ordered Si$_{0.5}$Ge$_{0.5}$ [P3m1, #156], +2.4% (0001) biaxial strain by Tersoff (force field) -> energy difference ΔE with respect to the unstrained lattice 14.69 meV atom⁻¹, half-trace of the in-plane stress tensor (compression negative) 4.448 GPa
Ga$_2$AsBi [P3m1, #156], under uniaxial strain of +2% in the [1$\bar{1}$00] direction by SevenNet-0 (machine-learned potential) -> energy difference ΔE with respect to the unstrained lattice 1.283 meV atom⁻¹, applied uniaxial stress (σ > 0 for tension) 0.741 GPa
PtIrReV [Pmm2, #25], -3% (001) biaxial strain by PET-MAD-S 1.6 (machine-learned potential) -> energy difference ΔE with respect to the unstrained lattice 47.28 meV atom⁻¹, half-trace of the in-plane stress tensor (compression negative) -19.63 GPa
ordered ZnSe$_{0.75}$Te$_{0.25}$ [Cm, #8], under uniaxial strain of +1% in the [010] direction by DFT (PBE) -> energy difference ΔE with respect to the unstrained lattice 0.482 meV atom⁻¹, applied uniaxial stress (σ > 0 for tension) 0.678 GPa
ordered InSe$_{0.5}$S$_{0.5}$ [R3m, #160], +2.25% (0001) biaxial strain by PBE+D3(BJ) -> energy difference ΔE with respect to the unstrained lattice 6.426 meV atom⁻¹, half-trace of the in-plane stress tensor (compression negative) 1.611 GPa
alpha-LiAlO2 [R-3m], -0.5% uniaxial strain along [0001] by DFT (PBE) -> energy difference ΔE with respect to the unstrained lattice 0.230 meV atom⁻¹, applied uniaxial stress (σ > 0 for tension) -1.259 GPa
magnesium scandium sulfide thiospinel, +1.5% (001) biaxial strain by PET-OMat-S (machine-learned potential) -> energy difference ΔE with respect to the unstrained lattice 2.033 meV atom⁻¹, half-trace of the in-plane stress tensor (compression negative) 0.983 GPa
CaZnO2 [P3m1], -1.5% biaxial strain in the (11-20) plane by rigid-ion Morse (force field) -> energy difference ΔE with respect to the unstrained lattice 2.124 meV atom⁻¹, half-trace of the in-plane stress tensor (compression negative) -1.407 GPa
ZnCdSSe [P3m1, #156], -2.25% (0001) biaxial strain by DFT-LDA -> energy difference ΔE with respect to the unstrained lattice 8.551 meV atom⁻¹, half-trace of the in-plane stress tensor (compression negative) -2.649 GPa
rutile (titanium dioxide), +2.4% (001) biaxial strain by GFN1-xTB (tight binding) -> energy difference ΔE with respect to the unstrained lattice 7.207 meV atom⁻¹, half-trace of the in-plane stress tensor (compression negative) 4.909 GPa
PtNiGeSi [Pm], +2% biaxial strain in the (100) plane by PET-OMat-S (machine-learned potential) -> energy difference ΔE with respect to the unstrained lattice 5.562 meV atom⁻¹, half-trace of the in-plane stress tensor (compression negative) 2.959 GPa
Si$_6$C [R3m, #160], under uniaxial strain of -1.5% in the [11$\bar{2}$0] direction by Tersoff (force field) -> energy difference ΔE with respect to the unstrained lattice 2.131 meV atom⁻¹, applied uniaxial stress (σ > 0 for tension) -2.699 GPa